DFT results

Task: estimate the HSE06 result for the (101) face of D1a Ni$_4$W (9.0 Å thick film).
Answer: E$_{vac}$ − E$_F$ 4.72 eV

Q: What does rev-vdW-DF2 give for neutral Va$_{\mathrm{V}}$ in tetragonal IrRh$_2$V in P4/mmm (32-atom cell, chemical potentials of the pure elements) (remark: doubtful: it includes the strain energy of another functional's geometry)?
A: The ΔE$_f$ is 3.47 eV.

Task: estimate the HSE12 result for a nanosheet of AlGe$_2$O$_6$Ta.
Answer: computed largest E$_g$ near the Fermi energy 4.261 eV and computed energy separation between the highest filled and lowest empty states 4.261 eV

Q: What does r2SCAN give for the (010) face of monoclinic As$_4$Ca$_5$P$_4$ in C2/m (12.1 Å thick film)?
A: The electron affinity (EA) is 2.29 eV.

Q: What does r²SCAN+D4 give for tetragonal AgCs$_5$O$_2$Te in P4/mmm?
A: The computed largest E$_g$ near the Fermi energy is 1.442 eV and the computed energy separation between the highest filled and lowest empty states is 1.442 eV.

Task: estimate the mBEEF result for In2GaP2Sb in Imm2.
Answer: computed band gap E$_g$ 0.70 eV

Task: estimate the HSE06 result for cubic CoGaRuTa in F-43m.
Answer: net magnetization 0.25 μB per atom

Task: estimate the vdW-DF3-opt1 result for HfTi2GeO8 in Pmm2.
Answer: computed largest E$_g$ near the Fermi energy 1.932 eV and computed energy separation between the highest filled and lowest empty states 1.932 eV

Task: estimate the HSE06 result for PtNiF2 in R-3m.
Answer: density of states within about 0.2 eV of the Fermi energy 0.134 states/eV per atom, spin polarisation near the Fermi level -14.16 % and maximum site-projected spin moment 1.758 μB

Q: What does vdW-DF-cx give for monoclinic Ca$_5$O$_6$Sr in C2/m (remark: doubtful: it includes the strain energy of another functional's geometry)?
A: The ΔE$_f$ is -3.26 eV/atom.

Q: What does HISS give for the (110) surface of antifluorite Rb2O in Fm-3m (14.2 Å film)?
A: The computed band gap E$_g$ is 2.21 eV.

Task: estimate the SG4 result for rhombohedral AuPd$_2$RhSc$_4$ in R-3m.
Answer: density of states within about 0.4 eV of the Fermi energy 0.662 states/eV per atom